Computed values

An O atom (bonded to 1 Ga and 3 Zn; 3.00 Å from the defect) at an O vacancy (charge 0; the missing O was bonded to 1 In, 1 Ga and 1 Zn; nearest metals Ga at 1.5 Å, Zn at 1.7 Å, In at 2.1 Å, Ga at 2.8 Å and Ga at 3.3 Å) in low-density amorphous InGaZnO₄ (5.53 g/cm³) was studied in r²SCAN (remark: such values missed their lab check; a learned potential made the glass), where its quadrupole coupling C_Q of ¹⁷O equals -2.16 MHz and its field-gradient asymmetry η equals 0.36.